First-principles data

## C15H14BrNO3 in P-1
r2SCAN+rVV10 results
electric field gradient V_zz at N: -8.23 ×10²¹ V/m²
EFG asymmetry (N): 0.06
modulus of the nitrogen nuclear quadrupole coupling e²Qq/h: 4.07 MHz
frequency of the uppermost N NQR line: 3.12 MHz
electric field gradient V_zz at Br: 75.0 ×10²¹ V/m²
EFG asymmetry (Br): 0.10

## LaYSc in P3m1
r²SCAN results
electric field gradient V_zz at La: -5.40 ×10²¹ V/m²
EFG asymmetry (La): 0.00
modulus of the lanthanum nuclear quadrupole coupling e²Qq/h: 26.9 MHz
frequency of the uppermost La NQR line: 5.77 MHz
electric field gradient V_zz at Y: 2.34 ×10²¹ V/m²
EFG asymmetry (Y): 0.00

## RbEu4F10 in I4/mmm, #139
r²SCAN results
electric field gradient V_zz at Rb: -7.81 ×10²¹ V/m²
EFG asymmetry (Rb): 0.00
modulus of the rubidium nuclear quadrupole coupling e²Qq/h: 25.2 MHz
frequency of the uppermost Rb NQR line: 12.6 MHz

## LaY2Co2 in C2/c, #15
r²SCAN results
electric field gradient V_zz at La: -5.15 ×10²¹ V/m²
EFG asymmetry (La): 0.08
modulus of the lanthanum nuclear quadrupole coupling e²Qq/h: 25.7 MHz
frequency of the uppermost La NQR line: 5.50 MHz
electric field gradient V_zz at Y: -5.40 ×10²¹ V/m²
EFG asymmetry (Y): 0.30